Calculated properties

| formula | case | method | remark | signed vertical distance of I above the clean slab's top atoms [angstrom] | off-center displacement of I [angstrom] | shortest I–Si distance [angstrom] | shortest I–Ti distance [angstrom] | Bader charge on I [e] | greatest distance moved by a host atom [angstrom] |
|---|---|---|---|---|---|---|---|---|---|
| I in place of one Ti atom 4.7 Å below the Si-terminated C54-TiSi2(111) surface | axes a < b < c | rev-vdW-DF2 | the clean surface is partly reconstructed | -4.94 | 0.59 | 2.52 | 2.83 | -0.48 | 0.63 |